According to PET-OMat-S (machine-learned potential), Ni3Ag3Sn2 [Pm] (-1.6% strain applied along the [100] axis) has a V/N of 16.1 Å3/atom.
At the GFN1-xTB (tight binding) level, ZrTi5N6 [C2/m] (+2.4% strain applied along the [010] axis) shows a V/N of 9.4 Å3/atom.
At the PBE level, scandium niobate [Cmmm] (remark: doubtful: it includes the strain energy of another functional's geometry) shows a ΔHf of -3.02 eV atom⁻¹.
According to revTPSS, Ga3AlN4 [Pm] has a me* of 0.18 mₑ.